DFT results

reaction H2O + Ti(OH)3(NHTi(OH)3) → Ti(OH)3(NH2) + Ti(OH)4 in aqueous solution, undissociated solutes at 1 mol L⁻¹ in pure water, no explicit solvent molecules by ωB97M-V/C-PCM//B3LYP-D4 (remark: checked against only a few measurements) -> G(products) − G(reactants) at 25 °C -82.9 kJ mol⁻¹
amorphous 1:3:2 indium-gallium-zinc oxide, O atom (neighbours Zn at 1.95 Å (which has 4 O), Zn at 2.04 Å (4 O), In at 2.10 Å (5 O), In at 2.14 Å (6 O)), melt-quench model no. 2, without defects by HSE06 ΔSCF on r²SCAN geometries (remark: not checked against measurements; a learned potential made the glass) -> ΔBE(O 1s) relative to the O mean in the defect-free film -0.42 eV